compound  symmetry  functional  remark  area-normalised bulk conductance in the ballistic limit ([111] direction, 300 K) [×10¹⁵ S/m²]
nickel monoaluminide  Pm3̄m  PBEsol on rescaled r2SCAN geometries  not checked against measurements  1.08